First-principles data

## LaMnSiF (P4/nmm)
r2SCAN+rVV10 results
magnetic moment per atom: 0.00 Bohr magnetons per atom

## KNiO₂ (Pmmn)
r2SCAN+rVV10 results
magnetic moment per atom: 0.00 Bohr magnetons per atom

## RbZnBi (P63/mmc)
r²SCAN results
magnetic moment per atom: 0.00 Bohr magnetons per atom

## RbHgAs (P6₃/mmc)
r2SCAN+rVV10 results
magnetic moment per atom: 0.00 Bohr magnetons per atom